hybrid DFT (HSE06) run on AgCd2Fe [P4/mmm, No. 123], +2% biaxial strain in the (001) plane (remark: doubtful) finished: lowest zone-centre optic mode frequency (negative when imaginary) = 76.37 cm^-1
MACE-MPA-0 (machine-learned potential) run on Ru2W2Ta [I4/mmm, No. 139] finished: lowest zone-centre optic mode frequency (negative when imaginary) = 67.51 cm^-1
DFT (PBEsol) run on D019 GaFe3, -0.8% uniaxial strain along [0001] finished: lowest zone-centre optic mode frequency (negative when imaginary) = 138.4 cm^-1
hybrid DFT (HSE06) run on Mn2SrBa2O8 [R-3m, No. 166], +1.5% biaxial strain in the (0001) plane, other dimensions held finished: lowest zone-centre optic mode frequency (negative when imaginary) = -48.38 cm^-1